{"compound": "CuAgAs2S2", "space_group": "Pmc21, no. 26", "system": "-0.8% uniaxial deformation along [100]", "method": "GGA-PBEsol", "calculated band-gap energy [eV]": 0.0}
{"compound": "ZnHgSeTe", "space_group": "R3m, no. 160", "system": "(10-10)-plane biaxial strain: -1%", "method": "HSE", "calculated band-gap energy [eV]": 0.6}
{"compound": "cadmium zinc telluride CdZnTe2", "space_group": "P3m1, no. 156", "method": "PBEsol+U", "calculated band-gap energy [eV]": 0.9}
{"compound": "tantalum zirconium titanium oxide Ta2ZrTiO8", "space_group": "Pmm2, no. 25", "method": "SCAN", "calculated band-gap energy [eV]": 0.0}
{"compound": "intermetallic FeCo3", "space_group": "P4/mmm, no. 123", "system": "(100)-plane biaxial strain: -1%", "method": "AM05", "calculated band-gap energy [eV]": 0.0}
{"compound": "Sc4YN5", "space_group": "Immm", "method": "HSE03", "calculated band-gap energy [eV]": 0.7}
{"compound": "Si5GeP8", "space_group": "Pm, no. 6", "system": "(010)-plane biaxial strain: -1.5%", "method": "GGA-PBE", "calculated band-gap energy [eV]": 0.0}
{"compound": "tungsten niobium telluride WNbTe4", "system": "freestanding sheet, in-plane εxx = εyy = -1%", "method": "r²SCAN", "calculated band-gap energy [eV]": 0.0}